First-principles data

* orthorhombic PtK<sub>2</sub>Se<sub>2</sub> (Immm, No. 71): r2SCAN+rVV10 K 3p orbital occupancy per atom 6.0, normalized first moment of the occupied K 3p projected density of states about the VBM -14.10 eV, Pt 5d orbital occupancy per atom 8.8, normalized first moment of the occupied Pt 5d projected density of states about the VBM -2.53 eV, Se 4p orbital occupancy per atom 4.8, normalized first moment of the occupied Se 4p projected density of states about the VBM -2.66 eV
* monoclinic NbY<sub>5</sub>N<sub>6</sub> (C2/m, No. 12): r²SCAN 46 component of the elastic stiffness tensor in Voigt notation 7.8 GPa